DFT results

Task: estimate the GGA-PBEsol result for F at the Σ5 (001) twist grain boundary in fcc Rh (one solute atom per 0.72 nm²) (remark: the same calculation in r2SCAN missed its lab check).
Answer: segregation energy from a substitutional site in bulk Rh (negative if bound) (most stable site) -1.35 eV